{"compound": "Gd2SiO5", "space_group": "C2/c", "method": "r2SCAN", "principal component of the electric field gradient at the silicon site [×10²¹ V/m²]": -1.32, "electric field gradient asymmetry η at the silicon nucleus": 0.89}
{"compound": "tetragonal Ba₂Zr₂O₅", "space_group": "P4/mmm", "method": "r2SCAN", "principal component of the electric field gradient at the zirconium site [×10²¹ V/m²]": 9.42, "electric field gradient asymmetry η at the zirconium nucleus": 0.00, "Zr quadrupolar coupling constant CQ (absolute value) [MHz]": 40.1, "highest zero-field quadrupole resonance frequency of the Zr nuclei [MHz]": 12.0}
{"compound": "triclinic Ag₂PoAt", "space_group": "P-1", "method": "r²SCAN+rVV10", "principal component of the electric field gradient at the polonium site [×10²¹ V/m²]": 103, "electric field gradient asymmetry η at the polonium nucleus": 0.61, "principal component of the electric field gradient at the astatine site [×10²¹ V/m²]": 38.3, "electric field gradient asymmetry η at the astatine nucleus": 0.29}
{"compound": "Nb3O7F", "space_group": "Cmmm", "method": "r2SCAN", "principal component of the electric field gradient at the fluorine site [×10²¹ V/m²]": 10.0, "electric field gradient asymmetry η at the fluorine nucleus": 0.11}
{"compound": "Tl2ZnCoF6", "space_group": "Fm-3m", "method": "r²SCAN+U", "principal component of the electric field gradient at the cobalt site [×10²¹ V/m²]": 8.84, "electric field gradient asymmetry η at the cobalt nucleus": 0.00, "Co quadrupolar coupling constant CQ (absolute value) [MHz]": 89.8, "highest zero-field quadrupole resonance frequency of the Co nuclei [MHz]": 19.2, "principal component of the electric field gradient at the fluorine site [×10²¹ V/m²]": 9.08, "electric field gradient asymmetry η at the fluorine nucleus": 0.08}
{"compound": "monoclinic C₁₀H₈I₂N₂Pd", "space_group": "C2/c", "method": "r²SCAN+rVV10", "principal component of the electric field gradient at the nitrogen site [×10²¹ V/m²]": -4.34, "electric field gradient asymmetry η at the nitrogen nucleus": 0.07, "N quadrupolar coupling constant CQ (absolute value) [MHz]": 2.14, "highest zero-field quadrupole resonance frequency of the N nuclei [MHz]": 1.64, "principal component of the electric field gradient at the iodine site [×10²¹ V/m²]": 63.5, "electric field gradient asymmetry η at the iodine nucleus": 0.11}
{"compound": "orthorhombic KTl₂TaS₄", "space_group": "Pmn2₁", "method": "r²SCAN+rVV10", "principal component of the electric field gradient at the tantalum site [×10²¹ V/m²]": 13.9, "electric field gradient asymmetry η at the tantalum nucleus": 0.19, "Ta quadrupolar coupling constant CQ (absolute value) [MHz]": 1066, "highest zero-field quadrupole resonance frequency of the Ta nuclei [MHz]": 228}
{"compound": "orthorhombic Y₂ZnIn₃", "space_group": "Pmm2", "method": "r2SCAN", "principal component of the electric field gradient at the zinc site [×10²¹ V/m²]": 3.57, "electric field gradient asymmetry η at the zinc nucleus": 0.10, "Zn quadrupolar coupling constant CQ (absolute value) [MHz]": 10.5, "highest zero-field quadrupole resonance frequency of the Zn nuclei [MHz]": 3.15}